Computed values

Crystal	Space group	Method	D(E) averaged from about 0.2 eV below to about 0.2 eV above E_F [states/eV per atom]
ZnSnAs2	R3m	LDA	0.085